DFT results

| Compound | Symmetry | Case | Theory | SHG walk-off angle (best PM direction, 1064 nm fundamental) [°] | Optical anisotropy Δn (1064 nm) | Shortest phase-matched second-harmonic wavelength [nm] |
|---|---|---|---|---|---|---|
| ditellurium pentoxide (Te2O5) | P21 | wavelength: 1064 | crystal optics for second-harmonic generation (r²SCAN's bands, shifted to HSE06's gap) | 5.2 | 0.257 | 404 |
| CaGeN2 | I-42d | wavelength: 1064 | crystal optics for second-harmonic generation (r²SCAN+rVV10's bands, shifted to HSE06's gap) | 1.4 | 0.078 | 490 |
| TlGeF3 | P1 | wavelength: 1064 | crystal optics for second-harmonic generation (r²SCAN+rVV10's bands, shifted to HSE06's gap) | 2.1 | 0.119 | 309 |
| lutetium carbodiimide (Lu2(CN2)3) | R32 | wavelength: 1064 | crystal optics for second-harmonic generation (r²SCAN+rVV10's bands, shifted to HSE06's gap) | 6.4 | 0.535 | 257 |